Calculated properties

GaSc5N6 (C2/m), (001) biaxial strain, ε = +2% / HSE06 hybrid DFT / longest Sc–X distance (X = first-shell neighbor): 2.280 Å / out-of-plane strain ε⊥ for the (001) orientation: -0.817 %
Al2GaSc3N6 (Cm), uniaxially strained by +0.8% along [001] / r2SCAN meta-GGA / longest Sc–X distance (X = first-shell neighbor): 2.476 Å / mean lateral strain ε_lat: -0.181 %
Zn3Cu2PdSc2Hf (Amm2), (001) biaxial strain, ε = -1.5% / r2SCAN meta-GGA / longest Sc–X distance (X = first-shell neighbor): 3.350 Å / out-of-plane strain ε⊥ for the (001) orientation: 1.600 %
Sc2S3 (Fddd), -0.8% uniaxial strain along [001] / HSE06 hybrid DFT / longest Sc–X distance (X = first-shell neighbor): 2.607 Å / mean lateral strain ε_lat: 0.187 %
Al3Cu2NiZrSc2 (Amm2), (100) biaxial strain, ε = +1.5% / r2SCAN meta-GGA / longest Sc–X distance (X = first-shell neighbor): 3.029 Å / out-of-plane strain ε⊥ for the (100) orientation: -2.515 %
Sc4GeSe3 (P2/c), (001) biaxial strain, ε = -2% / r2SCAN meta-GGA / longest Sc–X distance (X = first-shell neighbor): 2.806 Å / out-of-plane strain ε⊥ for the (001) orientation: 1.703 %
Al3Ga3ScN7 (Cm), uniaxially strained by -4.5% along [010] / r2SCAN meta-GGA / longest Sc–X distance (X = first-shell neighbor): 2.100 Å / mean lateral strain ε_lat: 1.063 %
YScNb3C4 (Cm), -2.4% biaxial strain in the (001) plane / r2SCAN meta-GGA / longest Sc–X distance (X = first-shell neighbor): 2.466 Å / out-of-plane strain ε⊥ for the (001) orientation: 1.413 %